r2SCAN+rVV10 predicts that C₂₄H₂₀BRb in I4̄2m has a linear pressure coefficient of E_g of -129 meV/GPa, a calculated band gap volume deformation potential of 1.25 eV, a calculated change in the smallest direct energy gap per unit volumetric strain of 0.79 eV and an inverse volume compressibility of 9.7 GPa. r2SCAN+U predicts that Sr3MgCoO6 in C2/c has a depth of the other spin channel's band edge below the valence band maximum of 0.13 eV and an onset of opposite-spin states above the bottom of the conduction band of 0.27 eV. r2SCAN predicts that PdIr₅Sc₆ in Cmmm has a DOS at the Fermi level (SOC included) of 0.31 per eV per atom. r2SCAN gives PtNi₂Ta₂ in P4/mbm (remark: metallic, and in good metals electrons carry most of the heat) a ratio of bulk modulus to shear modulus of 2.18, a longitudinal sound velocity of 5.14 km s⁻¹, a transverse wave speed c_T of 2.74 km s⁻¹, a mean sound velocity v_m of 3.06 km s⁻¹, a Debye characteristic temperature of 376 K and a theoretical minimum κ_L of 1.0 W/m-K. r2SCAN predicts that CoMn₂ in Imma has a Bader volume averaged over Mn sites of 12.2 Å3 and a Bader volume averaged over Co sites of 13.3 Å3. r2SCAN predicts that Ga₂Mg₄Y in P4₂/mnm has a 4d-projected local density of states at the Fermi level per eV per yttrium atom of 1.00, a 4s-projected local density of states at the Fermi level per eV per gallium atom of 0.038 and a 4p-projected local density of states at the Fermi level per eV per gallium atom of 0.54. r2SCAN predicts that Al₅La₄Ca in P4/mmm has a plasma energy of 2.92 eV, an RMS Fermi velocity of 4.05 ×10⁵ m/s, an interconnect figure of merit ρλ of 29.7 ×10⁻¹⁶ Ω m², a smallest principal plasma frequency of 2.62 eV, a max. plasma freq. of 3.06 eV and a resistivity × MFP along the best axis of 26.7 ×10⁻¹⁶ Ω m². r2SCAN predicts that SnRhV in F4̄3m has a ratio of bulk modulus to shear modulus of 3.18, a longitudinal sound velocity of 5.26 km s⁻¹, a transverse wave speed c_T of 2.48 km s⁻¹, a mean sound velocity v_m of 2.79 km s⁻¹, a Debye characteristic temperature of 316 K and a theoretical minimum κ_L of 0.82 W/m-K. r2SCAN+rVV10 predicts that MnRb₄S₄ in P4₂/nmc has an average Bader charge of Rb of 0.80 e, an average Bader charge of Mn of 1.22 e and an average Bader charge of S of -1.11 e. r2SCAN shifted to the HSE06 gap predicts that Ti₂CuBa₂F₁₄ in C2/c has an E_onset (direct absorption, α = 1/μm) of 5.84 eV, a calculated absorption onset relative to the band gap of 0.76 eV, an E_onset (direct absorption, α = 10/μm) of 5.88 eV, a linear absorption coefficient (direct transitions, 589 nm) of 0.00 per μm and a limiting efficiency of a 0.5-micrometre-thick solar cell based on the direct absorption spectrum of 0.0 %. r2SCAN predicts that Hf4CN in Imma has an ε_2 at 3 eV excluding the intraband (Drude) term of 9.0 and an ε_2 at 5 eV excluding the intraband (Drude) term of 6.4. r2SCAN predicts that Zn₉Hf₂Y in R3̄m has an yttrium electric field gradient (V_zz) of -1.14 ×10²¹ V/m², an asymmetry parameter η of the Y EFG tensor of 0.00, a hafnium electric field gradient (V_zz) of 6.28 ×10²¹ V/m², an asymmetry parameter η of the Hf EFG tensor of 0.00, a magnitude of C_Q(Hf) of 511 MHz and a highest Hf NQR frequency of 110 MHz. r2SCAN predicts that Tb₃NS₃ in Pnma has an electron effective mass m* of 0.52 m₀. r2SCAN gives Ga₂Zr in Imma a Zr 4d electron count per atom (filled states) of 3.2, a zirconium 4d band centre (filled states only, Fermi level at zero) of -2.21 eV, a Ga 4s electron count per atom (filled states) of 1.0, a gallium 4s band centre (filled states only, Fermi level at zero) of -7.60 eV, a Ga 4p electron count per atom (filled states) of 2.2 and a gallium 4p band centre (filled states only, Fermi level at zero) of -3.89 eV. r2SCAN with spin–orbit coupling predicts that Ca₂GeBr₆ in P3̄1m has a band gap E_g including spin-orbit coupling (r2SCAN) of 3.68 eV. r2SCAN+rVV10 gives GaInNa₂Br₄ in P2/m an E_form of -1.2 eV atom⁻¹.